DFT results

compound	symmetry	case	method	result	measured
In3Al2P4Sb	R3m	on the lattice of In3Al2As4Sb	r²SCAN	lowest Γ-point phonon frequency excluding acoustic modes (imaginary reported as negative) 35.47 cm-1	-
CoGaS	Pmn2$_1$, orthorhombic	-	r²SCAN	lowest Γ-point phonon frequency excluding acoustic modes (imaginary reported as negative) 80.18 cm-1	-
HfIr$_2$Si$_2$	I4/mmm, tetragonal	-	PBEsol	lowest Γ-point phonon frequency excluding acoustic modes (imaginary reported as negative) 79.41 cm-1	-
TiNbGe	I4/mmm	-	PBEsol	lowest Γ-point phonon frequency excluding acoustic modes (imaginary reported as negative) 114.5 cm-1	-
Na3TeF	Pm-3m	+1.2% uniaxial strain along [111]	r²SCAN	lowest Γ-point phonon frequency excluding acoustic modes (imaginary reported as negative) 106.6 cm-1; ε$_∞$ (isotropic average) 3.697; n$_{avg}$ (long-wavelength limit, mean over directions) 1.923; Δn (n$_e$ − n$_o$) 0.009	-
Fr$_2$NaGaCl$_5$F	I4mm, tetragonal	+1.8% shear strain between [110] and [001]	PBEsol	lowest Γ-point phonon frequency excluding acoustic modes (imaginary reported as negative) 23.01 cm-1; ε$_∞$ (isotropic average) 3.073; n$_{avg}$ (long-wavelength limit, mean over directions) 1.753	-
Ni$_2$AgZn	Fm$\bar{3}$m, cubic	at 16 GPa	PBEsol	lowest Γ-point phonon frequency excluding acoustic modes (imaginary reported as negative) 206.3 cm-1	-
Mg2GeO4	Cmc21	at 5 GPa	r2SCAN+D3(BJ)	lowest Γ-point phonon frequency excluding acoustic modes (imaginary reported as negative) 76.21 cm-1; ε$_∞$ (isotropic average) 3.354; n$_{avg}$ (long-wavelength limit, mean over directions) 1.831	Mg2GeO4 (spinel, Fd-3m) at ambient pressure: refractive index 1.768 (at 589 nm)